Simulation summary

formula, symmetry, method, remark, mean atomic volume [A^3/atom]
monoclinic ordered LiHf0.5Zr1.5N3, Cm, PBEsol, doubtful: it relaxed to a cell whose proportions differ from the given one's by over 8%, 12
IrIn2O6, P42/mnm, MACE-MPA-0 (machine-learned potential), -, 13
tetragonal vanadium nickel arsenide VNi5As, P4/mmm, MACE-MPA-0 (machine-learned potential), -, 12
monoclinic Ni6AuZn5 intermetallic, P2/m, PBEsol, -, 12